Formula	Symmetry	Case	Functional	Remark	Result
MnP-type iridium monosilicide(010)	-	8.1 Å film	PBEsol	-	density of electronic states g(E) within roughly 0.2 eV on either side of the Fermi level 0.589 states/eV per atom
Ag2CuSnTe4	I-42m	(100) surface, 6.1 Å film	BEEF-vdW	-	density of electronic states g(E) within roughly 0.2 eV on either side of the Fermi level 0.608 states/eV per atom
Pd2Ni(001)	#139	10.9 Å film	WC	-	density of electronic states g(E) within roughly 0.2 eV on either side of the Fermi level 1.483 states/eV per atom; spin polarisation in the vicinity of the Fermi level -67.63 %; maximum site-projected spin moment 0.900 μ_B
TaCrGe(10-10)	#189	11.6 Å film	PBEsol	-	density of electronic states g(E) within roughly 0.2 eV on either side of the Fermi level 0.624 states/eV per atom; spin polarisation in the vicinity of the Fermi level -9.30 %; maximum site-projected spin moment 1.945 μ_B
TiNbMnRu	#99	-	PBEsol+SOC	-	density of electronic states g(E) within roughly 0.2 eV on either side of the Fermi level 0.318 states/eV per atom
Sr2PtZn	#11	-	PBEsol	-	density of electronic states g(E) within roughly 0.2 eV on either side of the Fermi level 0.535 states/eV per atom
ScZr4N5	-	(110) film, about 10 Å thick ({210} on the underlying cubic axes)	rev-vdW-DF2	-	density of electronic states g(E) within roughly 0.2 eV on either side of the Fermi level 0.351 states/eV per atom
Nb2WCrC2	P4mm	(110) surface, 6.7 Å film	HISS	-	density of electronic states g(E) within roughly 0.2 eV on either side of the Fermi level 0.220 states/eV per atom
ScZrNi2(110)	#225	8.9 Å film	GAM	-	density of electronic states g(E) within roughly 0.2 eV on either side of the Fermi level 1.012 states/eV per atom
Au3CuIn	#59	-	PBEsol	-	density of electronic states g(E) within roughly 0.2 eV on either side of the Fermi level 0.378 states/eV per atom
Mg2LaSnGe(100)	#107	11.0 Å film	r2SCAN	doubtful	density of electronic states g(E) within roughly 0.2 eV on either side of the Fermi level 0.501 states/eV per atom
Zr6RuIn	R-3	(10-10) surface, 11.7 Å film	optB88-vdW	-	density of electronic states g(E) within roughly 0.2 eV on either side of the Fermi level 1.182 states/eV per atom
RhPd5	P4/mmm	(101) surface, 8.0 Å film	r2SCAN+SOC	-	density of electronic states g(E) within roughly 0.2 eV on either side of the Fermi level 2.007 states/eV per atom
MoRuAl4	#65	-	r2SCAN	-	density of electronic states g(E) within roughly 0.2 eV on either side of the Fermi level 0.865 states/eV per atom
Au2Al	-	(001) film, about 11 Å thick, with Cu for the outermost Au	HSE06	-	density of electronic states g(E) within roughly 0.2 eV on either side of the Fermi level 0.210 states/eV per atom
ScHfN(11-20)	#156	4.8 Å film	HISS	-	density of electronic states g(E) within roughly 0.2 eV on either side of the Fermi level 0.612 states/eV per atom
MoRh5Ga4(101)	#123	11.3 Å film	PBEsol	-	density of electronic states g(E) within roughly 0.2 eV on either side of the Fermi level 0.529 states/eV per atom
MoCrC(11-20)	#156	4.4 Å film	r2SCAN	-	density of electronic states g(E) within roughly 0.2 eV on either side of the Fermi level 0.972 states/eV per atom
V2WMo2(0001)	#166	17.7 Å film	MS-B86bl	-	density of electronic states g(E) within roughly 0.2 eV on either side of the Fermi level 0.737 states/eV per atom
SrMgHfPt2	#119	-	HISS+SOC	-	density of electronic states g(E) within roughly 0.2 eV on either side of the Fermi level 0.448 states/eV per atom
MgIrP	Pnma	(100) surface, 6.4 Å film	MGGAC	-	density of electronic states g(E) within roughly 0.2 eV on either side of the Fermi level 0.471 states/eV per atom
Pd4Au	#71	-	HSE06	-	density of electronic states g(E) within roughly 0.2 eV on either side of the Fermi level 1.117 states/eV per atom
Y3AgZn2	#123	-	WC	-	density of electronic states g(E) within roughly 0.2 eV on either side of the Fermi level 0.954 states/eV per atom
SrMgPtGa2	Imm2	-	rev-vdW-DF2	-	density of electronic states g(E) within roughly 0.2 eV on either side of the Fermi level 0.542 states/eV per atom
MgPtPdAl(110)	#216	17.4 Å film	PBEsol	-	density of electronic states g(E) within roughly 0.2 eV on either side of the Fermi level 0.401 states/eV per atom
Rh8Ni	I4/mmm	(110) surface, 22.5 Å film	PBEsol	-	density of electronic states g(E) within roughly 0.2 eV on either side of the Fermi level 1.612 states/eV per atom
Ge3Te4(010)	#12	9.9 Å film	r2SCAN	-	density of electronic states g(E) within roughly 0.2 eV on either side of the Fermi level 0.257 states/eV per atom
Co2Al5(11-20)	#166	5.5 Å film	PBEsol	-	density of electronic states g(E) within roughly 0.2 eV on either side of the Fermi level 0.772 states/eV per atom; spin polarisation in the vicinity of the Fermi level -32.21 %; maximum site-projected spin moment 1.056 μ_B
Au5Al(10-10)	#189	4.3 Å film	PBEsol	doubtful	density of electronic states g(E) within roughly 0.2 eV on either side of the Fermi level 0.315 states/eV per atom
Ag4Zn3	I4/mmm	(100) surface, 4.6 Å film	r2SCAN	doubtful	density of electronic states g(E) within roughly 0.2 eV on either side of the Fermi level 0.311 states/eV per atom
Sc2FeAl4Ge2	I4/mmm	(101) surface, 7.8 Å film	r2SCAN	-	density of electronic states g(E) within roughly 0.2 eV on either side of the Fermi level 0.548 states/eV per atom
fluorite protactinium dioxide(311)	-	8.1 Å film	HSE06	-	density of electronic states g(E) within roughly 0.2 eV on either side of the Fermi level 0.505 states/eV per atom